Computed values

When the reaction O-H* + SiH3(NiPr2) → O-SiH3* + HNiPr2 (first ligand exchange) on SiO₂(0001) α-quartz surface bearing 9.7 geminal silanols/nm² (1.44 nm² cell) is calculated with RPBE//r2SCAN+rVV10 (remark: not checked against measurements), the adsorption energy before reaction (negative if bound) is 0.38 eV, the reaction energy (from the separated reactants to the separated products) is -0.48 eV, the reaction energy (from the separated reactants to the adsorbed products, before desorption) is 0.33 eV and the desorption energy of the gaseous product is -0.81 eV.

We ran HSE06-D3(BJ)//r2SCAN+rVV10 with a CCSD(T) cluster correction on the etch step H(g) → H (on the site's neighbour Si), with none of the surface's bonds parted (the first reaction of H• near the Ge-Si back bond of (*Si)GeH2(OH)) on Si(111):H (1 H per top Si) (1.15 nm² cell) (remark: not checked against measurements) and found that its adsorption energy before reaction (negative if bound) is -0.02 eV and its reaction energy (from the separated reactants to the product) is -0.39 eV.